First-principles data

Q: What does r2SCAN give for a (001)-oriented triclinic Ga7InCu8O16 surface (P1, #1) (remark: may be polar)?
A: The surface energy is 0.83 J/m2.

Q: What does r2SCAN give for a (211)-oriented cubic Zr3Mg surface (Pm-3m, #221)?
A: The surface energy is 1.70 J/m2.

Q: What does r2SCAN give for a (105)-oriented tetragonal Co2PrGe2 surface (I4/mmm, #139) (ISPIN = 1)?
A: The surface energy is 1.45 J/m2.

Task: estimate the r2SCAN result for a (112)-oriented cristobalite-like BPO4 surface.
Answer: surface energy 0.92 J/m2